Q: What does GGA-PBEsol give for VPdCoNi (Pmmm, orthorhombic)?
A: The DOS within ~0.2 eV of EF is 0.917 states/eV per atom, the avg. Fermi velocity vF is 1.801 10⁵ m/s, the shear modulus (VRH average) is 123.5 GPa, the E_VRH is 317.1 GPa, the Poisson's ratio νH in the Hill approximation is 0.283 and the polycrystalline longitudinal sound velocity is 6.495 km/s.

Task: estimate the r²SCAN+SOC result for NaK3ZrSe2S2 (Cmm2, orthorhombic).
Answer: calculated energy band gap 3.03 eV

Q: What does EAM (force field) give for Co2Cu3Au3 (P2/m, monoclinic)?
A: The atomic volume is 13.7 A^3/atom.

Q: What does r²SCAN give for MoAl3 (P63/mmc, hexagonal)?
A: The density is 4.928 g/cm3, the mean nearest-neighbor separation is 2.757 Å, the unit cell dimension a is 5.521 Å, the lattice constant c is 4.517 Å and the average nearest-neighbor distance at the 12-coordinate Al site is 2.762 Å.